DFT results

Task: estimate the rev-vdW-DF2 result for hexagonal NbS₂Sn in P6₃/mmc.
Answer: density 5.46 g/cm³, energy above competing phases -34 meV/atom and states at Fermi level 0.29 per eV per atom
Experimentally, it has a density of 5.51 g/cm³ (X-ray density, X-ray powder diffraction).

Task: estimate the DFT-r2SCAN result for Sr2H3Br in P-3m1.
Answer: density 3.95 g/cm³, energy above competing phases 5 meV/atom and cohesive energy 3.12 eV/atom

Q: What does DFT-r2SCAN give for cubic Al₂CoLi in Fm3̄m?
A: The density is 4.05 g/cm³, the energy above competing phases is 58 meV/atom, the cohesive energy is 3.68 eV/atom and the states at Fermi level is 0.46 per eV per atom.

Task: estimate the DFT-r2SCAN result for monoclinic Ag₂PbO₂ (silver plumbite) in C2/c.
Answer: density 8.55 g/cm³, energy above competing phases -11 meV/atom and cohesive energy 3.48 eV/atom

Q: What does DFT-r2SCAN give for orthorhombic B₂MoTiV in Pmc2₁?
A: The density is 6.62 g/cm³, the energy above competing phases is 33 meV/atom, the cohesive energy is 6.19 eV/atom and the states at Fermi level is 0.24 per eV per atom.

Q: What does r2SCAN+rVV10 give for RbPdTlAs2 in Cmcm?
A: The density is 6.57 g/cm³, the energy above competing phases is 29 meV/atom and the cohesive energy is 3.13 eV/atom.

Task: estimate the DFT-r2SCAN result for LiBe2BS4 in Pc.
Answer: density 2.33 g/cm³ and cohesive energy 4.42 eV/atom

Q: What does DFT-r2SCAN give for triclinic BrCl₄Cs in P1̄?
A: The density is 2.94 g/cm³, the energy above competing phases is 0 meV/atom and the cohesive energy is 2.08 eV/atom.

Task: estimate the DFT-r2SCAN result for triclinic Cs₂Te₄O₉ (cesium tetratellurite) in P1.
Answer: density 5.03 g/cm³, energy above competing phases 52 meV/atom and cohesive energy 3.68 eV/atom

Task: estimate the DFT-r2SCAN result for cubic BKMgO₃ in P2₁3.
Answer: density 2.57 g/cm³, energy above competing phases 1 meV/atom and cohesive energy 5.51 eV/atom
Measurements on BKMgO3 (P213) find a density of 2.543 g/cm³ (powder, X-ray density, X-ray diffraction).

Q: What does DFT-r2SCAN give for SrZnPF in P4/nmm?
A: The density is 4.64 g/cm³, the energy above competing phases is -8 meV/atom and the cohesive energy is 4.00 eV/atom.

Q: What does rev-vdW-DF2 give for rhombohedral Bi₂ITe in R3̄m?
A: The density is 7.36 g/cm³, the energy above competing phases is 21 meV/atom and the states at Fermi level is 0.02 per eV per atom.